MgCd3Zn2S6 (P3m1), -3% biaxial strain in the (11-20) plane; DFT-LDA; mean electron effective mass 0.16 electron masses
SnMo4V (Cmmm, orthorhombic), at 6 GPa; r²SCAN; volume 15.6 Å³ per atom
CuCa2F8 (C2/m, monoclinic), +3% equibiaxial strain in (010), other strain components zero; r²SCAN (remark: doubtful); shortest distance from Ca to its first shell of neighbours 2.265 Å
ordered SnS0.2Te0.8 (Imm2, orthorhombic), at 6 GPa; HSE; calculated band gap 0.00 eV
ordered In0.5Ga0.5Sb (P-4m2, tetragonal); WC; volume 25.7 Å³ per atom
InB6Sb7 (R3, rhombohedral); revTPSS; hole mass (harmonic mean over directions) 0.190 m_e
InB3Al4N8 (R3m, rhombohedral); GGA-PBEsol; hole mass (harmonic mean over directions) 0.680 m_e
GaInB4As6 (Cm, monoclinic); GGA-PBEsol; volume 16.9 Å³ per atom
NaCl3 (R-3m), +1% uniaxial strain along [1-100], other dimensions held; r²SCAN (remark: doubtful); hole mass (harmonic mean over directions) 2.340 m_e
CH2Br2 (C2/c, monoclinic); r²SCAN+D3(BJ)-ATM; mean electron effective mass 0.84 electron masses
Ce2NOCl (P21/m); GGA-PBEsol; density of states within about 0.4 eV of the Fermi level 2.411 states/eV per atom; spin polarisation near the Fermi level 72.52 %; largest spin moment on one atom 0.806 μB; energy relative to the P3m1 order with 100% unlike pairs 1.719 meV/atom
RePd12 (Im-3); r²SCAN; lowest optical phonon at the zone centre (negative if imaginary) 79.45 cm⁻¹